Simulation summary

ωB97M-V//r²SCAN+rVV10 run on GaF3(01-12) with a single GaF3 unit added, ligand transfer F* + Hhfac → hfac* + HF, which hands hfac to the added Ga atom (originally bonded to 6 F), lateral cell area of 2.01 nm² (remark: r2SCAN+rVV10 missed its lab check on barriers; a bond has opened before the start, over an unknown barrier; a lower path may exist; a surface atom is also pulled from its site; the barrier may be largely the molecule's release from another site) finished: activation barrier (from the adsorbed state) = 0.80 eV, transition-state energy (relative to the separated reactants) = -0.25 eV, reverse barrier (from the adsorbed products) = 0.60 eV
HSE06-D3(BJ)//r²SCAN+rVV10 run on fluorinated α-Al2O3(0001), with 15.3 F per nm², ligand transfer F* + B(CH3)3 → CH3* + BF(CH3)2, which hands CH3 to a top Al atom (originally bonded to 3 O and 3 F), 1.37 nm² cell (remark: r2SCAN+rVV10 missed its lab check on barriers; a surface atom is also pulled from its site) finished: activation barrier (from the adsorbed state) = 2.92 eV, transition-state energy (relative to the separated reactants) = 2.56 eV, reverse barrier (from the adsorbed products) = 0.56 eV